Calculated properties

- polar orthorhombic (Pca21) HfO2 with Sc on 12.5% of the cation sites and Mo on 6.25% of the cation sites, stress-free, one quasi-random Hf26Sc4Mo2O64 cell, single domain, axis 1 the long one and 3 along the polarization as counted from fluorite: DFT-PBEsol (remark: not checked against measurements) elastic constant C44 83 GPa, elastic constant C55 75 GPa, elastic constant C66 114 GPa
- polar orthorhombic (Pca21) ZrO2 with Al on 12.5% of the cation sites and compensating vacancies on 3.12% of the O sites, with the dopants filling adjacent cation planes in turn, normal to the polar phase's c axis, stress-free, Zr28Al4O62 cell, single domain, axis 1 the long one and 3 along the polarization as counted from fluorite: DFT (LDA) (remark: not checked against measurements) elastic constant C44 57 GPa, elastic constant C55 43 GPa, elastic constant C66 97 GPa
- Pca2₁ Hf0.5Zr0.5O2 with Mg on 6.25% and W on 6.25% of the cation sites, mechanically free, single Hf14Zr14Mg2W2O64 SQS, monodomain, long axis as 1, polarization as 3, sign of P taken from the fluorite reference: DFT-PBEsol (remark: not checked against measurements) elastic constant C44 80 GPa, elastic constant C55 78 GPa, elastic constant C66 113 GPa
- Pca2₁ ZrO2 with Sc on 12.5% and Mo on 6.25% of the cation sites, mechanically free, single Zr26Sc4Mo2O64 SQS, monodomain, long axis as 1, polarization as 3, sign of P taken from the fluorite reference: DFT-r2SCAN (remark: not checked against measurements) elastic constant C44 77 GPa, elastic constant C55 61 GPa, elastic constant C66 101 GPa
- Pca2₁ ZrO2 with Si on 3.12% and Ce on 3.12% of the cation sites, mechanically free, single Zr30SiCeO64 SQS, monodomain, long axis as 1, polarization as 3, sign of P taken from the fluorite reference: DFT-r2SCAN (remark: not checked against measurements) elastic constant C44 74 GPa, elastic constant C55 62 GPa, elastic constant C66 101 GPa
- Hf0.25Zr0.75O2 (polar orthorhombic Pca2₁) doped with La on 6.25% of the cation sublattice and charge-balanced by vacancies on 1.56% of O sites, mechanically free, single Zr23Hf7La2O63 SQS, monodomain, long axis as 1, polarization as 3, sign of P taken from the fluorite reference: DFT-r2SCAN (remark: not checked against measurements) elastic constant C44 82 GPa, elastic constant C55 72 GPa, elastic constant C66 105 GPa
- Pca21-phase ZrO2 with magnesium on 3.12% of its cation sites, 1.56% of its O sites vacant to compensate and a further 3.12% vacant without compensation, mechanically free, single Zr31MgO61 SQS, monodomain, long axis as 1, polarization as 3, sign of P taken from the fluorite reference: r²SCAN+rVV10 (remark: not checked against measurements) elastic constant C44 74 GPa, elastic constant C55 75 GPa, elastic constant C66 108 GPa
- Pca2₁ ZrO2 with Sr on 6.25% and W on 6.25% of the cation sites, mechanically free, single Zr28Sr2W2O64 SQS, monodomain, long axis as 1, polarization as 3, sign of P taken from the fluorite reference: DFT-r2SCAN (remark: not checked against measurements) elastic constant C44 74 GPa, elastic constant C55 56 GPa, elastic constant C66 100 GPa
- Pca2₁ ZrO2 with Sc on 12.5% and W on 6.25% of the cation sites, mechanically free, single Zr26Sc4W2O64 SQS, monodomain, long axis as 1, polarization as 3, sign of P taken from the fluorite reference: r²SCAN+rVV10 (remark: not checked against measurements) elastic constant C44 83 GPa, elastic constant C55 77 GPa, elastic constant C66 113 GPa